Calculated properties

Within rev-vdW-DF2, SiH<sub>3</sub>N(CH<sub>3</sub>)<sub>2</sub>* → N(CH<sub>3</sub>)<sub>2</sub>* + SiH<sub>3</sub>* on C54-TiSi<sub>2</sub>(111) (Si-terminated) with 13.2 F/nm² preadsorbed (1.36 nm² of surface per periodic cell) (remark: this method missed its lab check on clean surfaces' barriers; the surface itself rearranges; the layer rearranges into a lower form than its reference; it may split as it lands; the layer has a lower arrangement that the search missed; the barrier may be too high, as the path starts above the reactants' lowest state; counts from the reactant's rearranged layer; the top may be too high, as its layer is in a higher form than the reactant's; the search may have missed a lower arrangement of the layer; may include a further rebuilding of the surface; the layer is metastable) is found to have an E<sub>TS</sub> − E<sub>IS</sub>, with the adsorbed reactant as initial state of 1.77 eV. Al on Si's site next to Si on Hf's site in HfSiO4 (I41/amd) (charge 0, spin 1/2, about C1 symmetry, nucleus: Hf with 8 O at 2.10 to 2.43 Å, 3.54 Å from the atom with the most spin) was studied in DD-PBE0 on HSE06 geometries (remark: a lower, rearranged state exists; the isotropic part lacks core polarization), where its isotropic component of the ¹⁷⁷Hf hyperfine tensor equals -8.75 MHz and its ¹⁷⁷Hf anisotropic hyperfine parameter b (A∥ = a + 2b) equals 0.45 MHz. SiH<sub>3</sub>SiH<sub>2</sub> adsorbed on (112)-oriented, Si-terminated tetragonal MoSi<sub>2</sub> after prior adsorption of 6.5 Br atoms/nm² (1.24 nm² of surface per periodic cell) was studied in RPBE//rev-vdW-DF2 (remark: the same calculation in rev-vdW-DF2 missed its lab check on clean surfaces; the surface itself rearranges; the layer rearranges into a higher form than its reference, and a lower one may exist; the layer has a lower arrangement that the search missed), where its formation energy relative to SiH<sub>4</sub>(g) and H<sub>2</sub>(g) equals 1.10 eV and its weakening of adsorption relative to the clean surface (positive if weaker) equals 1.47 eV. Within DD-RSH-CAM, a Ru<sub>i</sub> center in ordered Mg<sub>0.5</sub>Zn<sub>0.5</sub>O (Pmc2<sub>1</sub>) (alloy with an ordered atomic arrangement) (remark: a lower state may be missing; this method missed its lab check) is found to have a lowest stable charge state of 0.00 e. Within r2SCAN on HSE06 geometries, Ca on Ga's site next to Hf on Ga's site in beta-Ga2O3 (C2/m) (charge +1, spin 1/2, on the Ga site with 6 O at a mean 2.00 Å and the Ga site with 6 O at a mean 2.00 Å, about C1 symmetry, nucleus: Hf with 6 O at 1.96 to 2.16 Å, part of the defect, 5.16 Å from the atom with the most spin) (remark: the isotropic part lacks core polarization) is found to have an isotropic component of the ¹⁷⁷Hf hyperfine tensor of -0.14 MHz and a ¹⁷⁷Hf anisotropic hyperfine parameter b (A∥ = a + 2b) of 0.01 MHz. The reaction Ge-Se + H2 → Ge-H + H-Se of one molecule with one Ge-Se bond in amorphous GeSe (at one 2.38 Å bond picked as typical, with the attacked Ge bonded to 2 Se and 2 Ge, and the leaving Se to 2 Ge at an angle of 105° to the bond) was studied in r2SCAN on r2SCAN+rVV10 geometries (remark: not checked against measurements; a learned potential made the glass), where its pre-reaction complex (PRC) formation energy from the free gas molecule and the empty glass host equals 0.69 eV. gaseous Sb(NMe2)2 (name: bis(dimethylamido)antimony) was studied in G0W0@ωB97X-D3(BJ)//ωB97X-D3(BJ) (remark: not checked against measurements), where its ionization energy of occupied level 19, counted from the highest, degenerate levels grouped equals 20.5 eV, its ionization energy of occupied level 20, counted from the highest, degenerate levels grouped equals 22.8 eV and its ionization energy of occupied level 21, counted from the highest, degenerate levels grouped equals 27.3 eV. Within LC-ωPBE-D3(BJ)/SMD//B3LYP-D4, the aqueous cleavage of the Si-Si bond of SiH2(SiH3)-SiH3 (a cluster model of silicon) by HF2⁻ (1 further explicit water, etchant at 1 mol/L, associative path) (remark: this method missed its lab check; with so few waters the barrier may be far off) is found to have a ΔG‡ at 25 °C (maximum rise in G from the reactants or any prior minimum) of 125.0 kJ/mol and a per-bond log10 TST rate (rate in s⁻¹) for 1 M etchant at T = 25 °C of -9.1.